Simulation summary

Within HSE06+D3(BJ)//r²SCAN+rVV10, a 2-atom Pt cluster on the bare, p(2×2)-reconstructed Si(100) surface with buckled dimers (best structure found, including reacted configurations) (remark: the same calculation in r2SCAN+rVV10 missed its lab check; it reacts with the surface, and a lower structure may well be missing; the program warned about an electronic state) is found to have a cohesive energy per atom of the adsorbed cluster, including its bonding to the surface, vs. free atoms (positive = bound) of 5.26 eV.
Within PBEsol, Mn4 cluster adsorbed on the clean (-111) surface of monoclinic HfO<sub>2</sub> (minimum-energy configuration found, non-reacted with the surface) (remark: the same calculation in r2SCAN+rVV10 missed its lab check; the program warned about an electronic state; its magnetic state differs between methods) is found to have a cohesive energy per atom of the adsorbed cluster, including its bonding to the surface, vs. free atoms (positive = bound) of 2.42 eV and a fragmentation energy, N → 2 + 2 atoms, both fragments adsorbed of 1.78 eV.